Simulation summary

We ran PBEsol on Ni1 Ta2 V3 (R-3m, #166) and found that its DOS within ~0.2 eV of EF is 1.117 states/eV per atom, its polycrystalline shear modulus in the Voigt-Reuss-Hill approximation is 91.01 GPa, its modulus of elasticity (Hill average) is 239.8 GPa, its elastic stiffness constant C11 is 328.1 GPa, its elastic stiffness constant C12 is 158.8 GPa and its elastic stiffness constant C13 is 153.2 GPa.